Computed values

Compound	Space group	Method	Computed Eg^dir [eV]
orthorhombic MgBaS2	Pmmn, #59	HSE06	3.234